Computed values

formula  space group  case  theory  result
Tl₂IrF₆  I4/mmm  193Ir Mössbauer spectroscopy  r²SCAN  quadrupole splitting (QS) at the Ir site -6.34 mm/s; iridium electric field gradient (V_zz) -41.1 ×10²¹ V/m²; (V_xx − V_yy)/V_zz at the Ir site 0.00
Au2BiAs  R-3m  197Au Mössbauer spectrum  r²SCAN  quadrupole splitting (QS) at the Au site 0.41 mm/s; gold electric field gradient (V_zz) 3.82 ×10²¹ V/m²; (V_xx − V_yy)/V_zz at the Au site 0.00
Ag₈Au₂Ga  C2/m  197Au Mössbauer spectroscopy  r²SCAN  quadrupole splitting (QS) at the Au site 0.31 mm/s; gold electric field gradient (V_zz) 2.80 ×10²¹ V/m²; (V_xx − V_yy)/V_zz at the Au site 0.57
Ca3Au2Bi2  Cmmm  197Au Mössbauer spectrum  r2SCAN+rVV10  quadrupole splitting (QS) at the Au site 3.77 mm/s; gold electric field gradient (V_zz) 35.2 ×10²¹ V/m²; (V_xx − V_yy)/V_zz at the Au site 0.27